Compound & Symmetry & Theory & Largest screened d-shell local moment in the paramagnetic phase [Bohr magnetons] & Largest instantaneous d-electron local moment [Bohr magnetons] \\
\hline
FeRuPt4Ni4 & P4mm & PBEsol+DMFT & 2.504 & 2.743 \\